We ran r2SCAN+rVV10 on the reaction Na-O + NH3 → Na-NH2 + H-O of one molecule with one Na-O bond in amorphous Na2Si2O5 (at one 2.24 Å bond picked as typical, with the attacked Na bonded to 5 O, and the leaving O to 1 Si and 3 Na at angles of 86°, 116° and 120° to the bond) (remark: a learned potential made the glass; other bonds change too; the attacked bond doesn't fully break; includes a lasting rearrangement of the glass) and found that its ΔZPE of reaction (vs. free molecule + bare glass) is 0.01 eV.
We ran HSE06 ΔSCF on r2SCAN+rVV10 geometries on an N atom (bonded to H and 2 C, and to Ga of the surface) of intact adsorbed HNMe2 on bare, unpassivated (110) GaAs (coverage 0.74 per nm²) (remark: not checked against measurements) and found that its N 1s CLS vs. N bonded to H and 2 C in gas-phase HNMe2 is 0.45 eV.
When the [Ru(C3H4N2)2(H2O)4]2+ cation in aqueous media (octahedral, singlet, ligand bound by 2 ring N, protonated at ring N ×2; ligand, in any protonation state: pyrazole) is calculated with B3LYP-D4/C-PCM with no outer waters, the Ru–N_ring bond distance is 2.027 angstrom, the shortest Ru–O_w bond distance is 2.132 angstrom and the longest Ru–water bond distance is 2.182 angstrom.
We ran HSE06 on r2SCAN+rVV10 geometries on HfO2:Sc (12.5 cat%) in the monoclinic P21/c phase with compensating V_O on 3.12% of sites (clamped to the polar phase's (111) plane at +2% biaxial strain, in its own lowest orientation, one quasi-random Hf28Sc4O62 cell) (remark: not checked against measurements) and found that its theoretical energy gap (counting any defect levels) is 5.18 eV.
When the N-F pair (N(O)–F(i)) in monoclinic ZrO2 (P21/c) (charge -1, spin 1/2, on the O site with 3 Zr at a mean 2.09 Å, about C1 symmetry, nucleus: Zr with 6 O at 2.05 to 2.32 Å and 1 N at 2.18 Å, 2.18 Å from the atom with the most spin) is calculated with r2SCAN on HSE06 geometries (remark: this charge is never the stable one), the quadrupole interaction constant eQV_zz/h for zirconium-91 is -33.1 MHz and the net unpaired spin inside the atomic Voronoi polyhedron is -0.011 electrons.
We ran RPBE//rev-vdW-DF2 on BHOC(CH3)(CHC(CH3)(O))* → BH* + acac* on Rh(100) (acac: acetylacetonate) (remark: a bond is so stretched that an adsorbate may be little more than its pieces; a lower path, on which other bonds change too, may exist; the barrier may be far too high, as the path may not begin at the reactant's lowest pose; further bonds break past the saddle) and found that its activation barrier relative to the adsorbed reactant is 0.75 eV.
We ran r2SCAN meta-GGA on substitutional Mn on the Ti site (Mn(Ti)) in anatase TiO2 (I41/amd) (net spin 2 μB at charge +1 and 3 μB at charge 0) (remark: the same atoms are lower as another defect; the spin is unsure; may be a broken-symmetry spin state; such energies were too low in their lab check) and found that its vertical optical emission energy, conduction band to defect, charge +1 before capture is 1.46 eV.
When La on Al's site next to La on Al's site in alpha-Al2O3 (R-3c) (charge +1, spin 1/2, about C1 symmetry) is calculated with DD-PBE0 on HSE06 geometries, the total aluminum spin population is -0.01 electrons, the total lanthanum spin population is 0.02 electrons and the total oxygen spin population is 0.99 electrons.